DFT results

titanium-doped SnO2 (space group P42/mnm) with 6.25% of the tin substituted (1.7×10²¹ dopant atoms/cm³), neutral dopants in a periodic supercell, undoped r2SCAN lattice parameters, without SOC by TASK on r2SCAN geometries (remark: not checked against measurements) => mean energy of the lowest Ti d level in the conduction band (above the valence band edge) 3.37 eV, bottom of the lowest Ti d level in the conduction band (above the valence band edge) 3.33 eV, top of the lowest Ti d level in the conduction band (above the valence band edge) 3.40 eV, filling of the lowest Ti d level in the conduction band 0.0 %, share on Ti of the lowest Ti d level in the conduction band 85 %